Computed values

Calculations on HgPb<sub>2</sub>SnTe<sub>4</sub> (space group P2/m) with r²SCAN yield a crystallographic density D<sub>x</sub> of 7.948 g cm⁻³, a mean nearest-neighbour (NN) spacing of 3.152 angstrom, a length of lattice vector a of 7.811 angstrom, a b of 4.506 angstrom, a length of lattice vector c of 7.859 angstrom and a conventional unit cell angle β of 110.0 degrees.